r2SCAN+SOC gives the (11-20) surface plane of La3 P2 in R-3m, #166 (4.1 Å thin film) a density of states within about 0.2 eV of the Fermi level of 1.157 states/eV per atom.
DFT-HSE06 gives a neutral gold vacancy (VAu) in Au1 Ni1 Sb1 in F-43m, #216 (24-atom supercell, referenced to the pure elements) (remark: doubtful: it includes the strain energy of another functional's geometry) a formation energy of 0.71 eV.
optB86b-vdW+U predicts that a lead atom occupying a platinum lattice site (PbPt) in 1T-PtS2 (substitution level 1/9) has a computed widest gap near the Fermi level of 0.778 eV and a computed gap between filled and empty levels of 0.778 eV. In experiments on undoped PtS2 (P-3m1), the band gap is 0.95 eV (layer-type structure).
rVV10 predicts that Ge1 Se3 Sn1 in P21/c, #14 has a hole mass (harmonic mean over directions) of 0.910 m_e.